DFT results

Ti$_{2}$SiV (P4/mmm, #123) by PET-OMat-S (machine-learned potential) -> formation energy -0.42 eV per atom
ordered W$_{0.5}$Mo$_{0.5}$O$_{3}$ (P4cc, #103) by DFT-LDA -> formation energy -2.49 eV per atom
Ba2MnVO6 (Pmm2) by DFT (PBEsol) -> formation energy -2.56 eV per atom
K$_{2}$PbSnH$_{6}$ (P4/mmm, #123) by PET-MAD-S 1.6 (machine-learned potential) -> formation energy 0.11 eV per atom